{"formula": "substitutional Co on the Al site at the Σ7(321)[-111] symmetric tilt grain boundary in CsCl-type NiAl", "case": "boundary loaded with 1.09 solute atoms per nm²", "xc": "r2SCAN meta-GGA", "remark": "not checked against measurements", "minimum E_seg with respect to an equivalent bulk NiAl site (negative if bound) [eV]": -0.29}